Crystal  Space group  Method  Calculated band gap [eV]
Ba2ThO4  Pbam  DFT (r2SCAN)  3.58